Simulation summary

Q: What does PBEsol give for Cd3PbTe4 (Pmm2) (remark: without LO-TO splitting)?
A: The top zone-centre optical mode is 148 cm-1.

Q: What does LDA give for A15 Nb₃Te?
A: The ΔH_f is -0.2 eV/atom.